Calculated properties

At the PET-MAD-S 1.6 (machine-learned potential) level, Ag4CdSb2 (R-3m) shows a lowest zone-centre optic mode frequency (negative when imaginary) of 33.50 1/cm.
According to PBE, ZrHf2La (Pmm2) has a lowest zone-centre optic mode frequency (negative when imaginary) of 52.54 1/cm.
At the PBEsol level, ZrMoCN (P4/mmm) shows a lowest zone-centre optic mode frequency (negative when imaginary) of 144.1 1/cm.
According to GFN1-xTB (tight binding), ordered AlP0.2As0.8 (I-4m2) has a lowest zone-centre optic mode frequency (negative when imaginary) of 54.23 1/cm.
According to PBEsol, a sheet of ordered In0.5Ga0.5Se (uniaxial ε = -1% along the shortest lattice translation) has a lowest zone-centre optic mode frequency (negative when imaginary) of 44.16 1/cm.
At the PBE level, AlNi6Cr (P4/mmm) shows a lowest zone-centre optic mode frequency (negative when imaginary) of 137.1 1/cm.
According to revPBE+U, tetragonal TiPbO3 has a lowest zone-centre optic mode frequency (negative when imaginary) of 90.94 1/cm, a mean clamped-ion dielectric constant of 5.535, a zero-frequency electronic refractive index (directional average) of 2.353 and a birefringence (ne − no) of 0.015. Measurements on TiPbO3 (P4mm) find an electronic permittivity of 7 (300 K) and a refractive index of 2.75 (tetragonal, at 589 nm).
According to PBEsol, Mg3Sb2P4 (P-43m) (biaxial ε∥ = +3.6%, (001) plane) has a lowest zone-centre optic mode frequency (negative when imaginary) of 68.26 1/cm.
At the PET-MAD-S 1.6 (machine-learned potential) level, K2TaVO6 (P4/mmm) shows a lowest zone-centre optic mode frequency (negative when imaginary) of -533.9 1/cm.
At the SevenNet-l3i5 (machine-learned potential) level, Cd5Ni5Sr2 (P-6m2) shows a lowest zone-centre optic mode frequency (negative when imaginary) of 32.18 1/cm.
At the r2SCAN+D3(BJ) level, a sheet of BN shows a lowest zone-centre optic mode frequency (negative when imaginary) of 828.9 1/cm.
According to r2SCAN, TaNbP2 (Imm2) has a lowest zone-centre optic mode frequency (negative when imaginary) of 158.6 1/cm.
According to r2SCAN, Zn3V (Pm-3m) has a lowest zone-centre optic mode frequency (negative when imaginary) of 159.3 1/cm.
At the PBEsol level, AlCoCuTa (P4mm) shows a lowest zone-centre optic mode frequency (negative when imaginary) of 136.4 1/cm.
According to GFN1-xTB (tight binding), dhcp Pd has a lowest zone-centre optic mode frequency (negative when imaginary) of 36.52 1/cm.
According to PBE, SnSi5 (P3m1) ((0001) in-plane biaxial strain of +1%, no out-of-plane cell relaxation) has a lowest zone-centre optic mode frequency (negative when imaginary) of 68.10 1/cm.